Simulation summary

When oxygen interstitial close to the amorphous SiO2/amorphous InGaZnO4 interface (5.7 Å into the amorphous InGaZnO4 from interface 1, bonded to 1 In + 1 O + 1 Zn at charge +2, bonded to 2 Ga + 1 In + 1 Zn at charge -2) is calculated with r²SCAN (remark: one site in one model; the glass itself may hold the carrier; the defect moves or rebonds away from this site; not converged with the cell's size; an unsure charge correction; its depth differs with its charge; the same calculation in HSE06 missed its lab check), the transition level above valence band of amorphous InGaZnO4 (+2/0) is 0.35 eV.
When Ga-site Al near the a-Al2O3/a-InGaZnO4 interface (0.3 Å into the amorphous InGaZnO4 from interface 2, at a site bonded to 5 O) is calculated with r²SCAN (remark: one site in one model; the glass itself may hold the carrier; involves a charge at which the stack's own anions bond to each other; not converged with the cell's size; the same calculation in HSE06 missed its lab check), the transition level above valence band of amorphous InGaZnO4 (+2/0) is 0.47 eV.